First-principles data

When the gas-phase dissociative electron attachment e⁻ + InMeCl → InMe⁻ + Cl is calculated with PBE0-D3(BJ)//ωB97X-D3(BJ) (remark: not checked against measurements), the thermochemical threshold energy at 0 K is 2.62 eV.
We ran r2SCAN+rVV10 on atomic H adsorbed on 4H-SiC(0001), with one OH on each top Si atom (coverage 1.02 per nm²) (remark: an idealized termination) and found that its deformation energy of the surface is 0.00 eV, its interaction energy of the deformed adsorbate and surface is -0.06 eV, its nonlocal dispersion term of the adsorption energy is -0.03 eV, its zero-point energy change on adsorption is 0.03 eV and its highest harmonic wavenumber of the adsorbate is 212 cm-1.